rev-vdW-DF2 gives cyclo[C(CH2CH3)CH2CH2CH2CHCH](ads) on Mo(321) a shortest C–Mo bond length between adsorbate and surface of 2.19 angstrom, a shortest H–Mo bond length between adsorbate and surface of 2.04 angstrom, a longest intra-adsorbate C-C bond length of 1.53 angstrom and a C–H bond length in the adsorbate of 1.16 angstrom.